DFT results

We ran r2SCAN+U+rVV10 on Ca₃NiCl₈ (R3̄m) and found that its total magnetic moment per atom is 0.0 μB per atom.